rhombohedral PbCdSeTe (R3m, rhombohedral), at p = 2 GPa
functional: DFT-PBE
volume change: -3.770 %

soda niter (NaNO₃), at p = 6 GPa
functional: DFT-PBEsol
volume change: -13.68 %

hexagonal NbRuN₂ (P6̄, hexagonal), at p = 6 GPa
functional: DFT-PBEsol
volume change: -1.858 %

tetragonal TiTa₂Co₉ (P4/mmm, tetragonal), at p = 2.5 GPa
functional: DFT-PBEsol
volume change: -0.929 %

LiBiSn2O6 (R3), at 8 GPa
functional: DFT-PBEsol
volume change: -5.760 %

tetragonal YNi₂B₂C (I4/mmm, tetragonal), at p = 3 GPa
functional: DFT-PBE
volume change: -1.582 %

tetragonal In₄NPAs₂ (P4̄2m, tetragonal), at p = 2 GPa
functional: DFT-PBEsol
volume change: -2.606 %

tetragonal Hf₅SiN₈ (I4̄, tetragonal), at p = 8 GPa
functional: DFT-PBE
volume change: -6.019 %

trigonal In₄AlBN₆ (P3m1, trigonal), at p = 4 GPa
functional: DFT-PBEsol
volume change: -2.498 %

Sr2RuSnO6 (I4/m), at 10 GPa
functional: DFT-PBEsol
volume change: -5.277 %

W2CSi (R-3m), at 3 GPa
functional: DFT-r2SCAN
volume change: -1.090 %

rhombohedral Ag₃CuCl₂Br₂ (R3̄m, rhombohedral), at p = 2 GPa
functional: DFT-PBE
volume change: -4.180 %